Simulation summary

Task: estimate the optB88-vdW//rev-vdW-DF2 result for an overlayer of NH on Al-terminated NiAl(100) (surface cell area 1.0 nm²) (remark: not checked against measurements; the surface itself rearranges; lies above a mixture of thinner and denser layers in rev-vdW-DF2).
Answer: average formation energy per adsorbate at a coverage of 4.0 nm⁻², relative to gas-phase NH$_3$ and H$_2$ -1.45 eV

Task: estimate the r²SCAN+rVV10//rev-vdW-DF2 result for atomic Si adlayer on Mo(110) (surface cell area 1.12 nm²).
Answer: average formation energy per adsorbate at a coverage of 0.9 nm⁻², relative to gas-phase SiH$_4$ and H$_2$ -1.19 eV, average formation energy per adsorbate at a coverage of 2.7 nm⁻², relative to gas-phase SiH$_4$ and H$_2$ -1.27 eV, average formation energy per adsorbate at a coverage of 5.3 nm⁻², relative to gas-phase SiH$_4$ and H$_2$ -1.19 eV, average formation energy per adsorbate at a coverage of 8.0 nm⁻², relative to gas-phase SiH$_4$ and H$_2$ -1.08 eV, average formation energy per adsorbate at a coverage of 10.7 nm⁻², relative to gas-phase SiH$_4$ and H$_2$ -1.03 eV and average formation energy per adsorbate at a coverage of 14.3 nm⁻², relative to gas-phase SiH$_4$ and H$_2$ -0.95 eV

Task: estimate the r²SCAN+rVV10//rev-vdW-DF2 result for CH adsorbed on Ir(111) (surface cell area 1.03 nm²).
Answer: average formation energy per adsorbate at a coverage of 13.6 nm⁻², relative to gas-phase CH$_4$ and H$_2$ 1.06 eV and average formation energy per adsorbate at a coverage of 15.5 nm⁻², relative to gas-phase CH$_4$ and H$_2$ 1.21 eV

Q: What does r²SCAN+rVV10//rev-vdW-DF2 give for an adlayer of CHC on Si-terminated CoSi2(111) (1.12 nm² cell) (remark: not checked against measurements)?
A: The average formation energy per adsorbate at a coverage of 0.9 nm⁻², relative to gas-phase CH$_4$ and H$_2$ is 3.45 eV, the average formation energy per adsorbate at a coverage of 2.7 nm⁻², relative to gas-phase CH$_4$ and H$_2$ is 3.46 eV, the average formation energy per adsorbate at a coverage of 3.6 nm⁻², relative to gas-phase CH$_4$ and H$_2$ is 3.49 eV, the average formation energy per adsorbate at a coverage of 4.5 nm⁻², relative to gas-phase CH$_4$ and H$_2$ is 3.58 eV, the average formation energy per adsorbate at a coverage of 5.4 nm⁻², relative to gas-phase CH$_4$ and H$_2$ is 3.70 eV and the average formation energy per adsorbate at a coverage of 6.3 nm⁻², relative to gas-phase CH$_4$ and H$_2$ is 3.75 eV.

Task: estimate the r²SCAN+rVV10//rev-vdW-DF2 result for an adlayer of Al(CH3) on Ru(0001) (1.02 nm² cell) (remark: not checked against measurements; at best metastable in rev-vdW-DF2; a forced packing, past saturation).
Answer: average formation energy per adsorbed species at 12.8 per square nanometre, referred to solid aluminum and the gases CH$_4$ and H$_2$ -0.19 eV and average formation energy per adsorbed species at 13.8 per square nanometre, referred to solid aluminum and the gases CH$_4$ and H$_2$ 0.31 eV

Task: estimate the RPBE//rev-vdW-DF2 result for atomic rhodium on the Si-terminated (011) face of RhSi with the MnP structure (lattice axes b < a < c) (surface cell area 1.58 nm²) (remark: not checked against measurements).
Answer: mean energy of formation per adsorbate from Rh(s) at 0.6 per nm² 0.53 eV

Task: estimate the rev-vdW-DF2 result for CH$_2$CHCH$_2$ on NiSi(111) with mixed Ni/Si termination (surface cell area 1.16 nm²) (remark: not checked against measurements).
Answer: average formation energy per adsorbate at a coverage of 0.9 nm⁻², relative to gas-phase CH$_4$ and H$_2$ 1.17 eV, average formation energy per adsorbate at a coverage of 1.7 nm⁻², relative to gas-phase CH$_4$ and H$_2$ 1.21 eV, average formation energy per adsorbate at a coverage of 2.6 nm⁻², relative to gas-phase CH$_4$ and H$_2$ 1.25 eV, average formation energy per adsorbate at a coverage of 3.5 nm⁻², relative to gas-phase CH$_4$ and H$_2$ 1.82 eV and average formation energy per adsorbate at a coverage of 5.2 nm⁻², relative to gas-phase CH$_4$ and H$_2$ 2.42 eV

Q: What does rev-vdW-DF2 give for SiF adsorbed on Pt(111) (surface cell area 1.29 nm²)?
A: The average formation energy ΔE$_{form}$ per adsorbed species at 0.8 adsorbates/nm², with gaseous HF, SiH$_4$ and H$_2$ as references is -3.53 eV, the average formation energy ΔE$_{form}$ per adsorbed species at 2.3 adsorbates/nm², with gaseous HF, SiH$_4$ and H$_2$ as references is -3.46 eV and the average formation energy ΔE$_{form}$ per adsorbed species at 4.7 adsorbates/nm², with gaseous HF, SiH$_4$ and H$_2$ as references is -3.35 eV.

Task: estimate the RPBE//rev-vdW-DF2 result for carbon adatom layer on the silicon-terminated Mo$_5$Si$_3$(110) surface (surface cell area 1.01 nm²) (remark: not checked against measurements; the surface itself rearranges; lies above a mixture of thinner and denser layers in rev-vdW-DF2).
Answer: average formation energy per adsorbate at a coverage of 6.0 nm⁻², relative to gas-phase CH$_4$ and H$_2$ 2.65 eV

Task: estimate the RPBE//rev-vdW-DF2 result for an atomic W adlayer on tungsten (110) (surface cell area 1.14 nm²) (remark: not checked against measurements).
Answer: mean energy of formation per adsorbate from W(s) at 0.9 per nm² 1.20 eV and mean energy of formation per adsorbate from W(s) at 14.1 per nm² 0.01 eV

Task: estimate the optB88-vdW//rev-vdW-DF2 result for the Si-terminated ZrSi$_2$(021) surface with an adsorbed layer of atomic bromine (lattice constants c < a < b) (surface cell area 0.92 nm²) (remark: not checked against measurements).
Answer: integral formation energy per adsorbate at 1.1 nm⁻², referred to gaseous Br$_2$ -2.23 eV, integral formation energy per adsorbate at 2.2 nm⁻², referred to gaseous Br$_2$ -2.21 eV, integral formation energy per adsorbate at 3.3 nm⁻², referred to gaseous Br$_2$ -2.18 eV, integral formation energy per adsorbate at 4.4 nm⁻², referred to gaseous Br$_2$ -2.05 eV, integral formation energy per adsorbate at 5.5 nm⁻², referred to gaseous Br$_2$ -1.96 eV and integral formation energy per adsorbate at 6.6 nm⁻², referred to gaseous Br$_2$ -1.90 eV

Task: estimate the optB88-vdW//rev-vdW-DF2 result for Co/Si-terminated CoSi(100) bearing a Cp adlayer (surface cell area 1.56 nm²) (remark: not checked against measurements).
Answer: average formation energy per adsorbate at a coverage of 0.6 nm⁻², relative to gas-phase CH$_4$ and H$_2$ 4.78 eV, average formation energy per adsorbate at a coverage of 1.3 nm⁻², relative to gas-phase CH$_4$ and H$_2$ 4.75 eV, average formation energy per adsorbate at a coverage of 1.9 nm⁻², relative to gas-phase CH$_4$ and H$_2$ 4.77 eV, average formation energy per adsorbate at a coverage of 2.6 nm⁻², relative to gas-phase CH$_4$ and H$_2$ 4.77 eV, average formation energy per adsorbate at a coverage of 3.8 nm⁻², relative to gas-phase CH$_4$ and H$_2$ 5.26 eV and average formation energy per adsorbate at a coverage of 4.5 nm⁻², relative to gas-phase CH$_4$ and H$_2$ 5.53 eV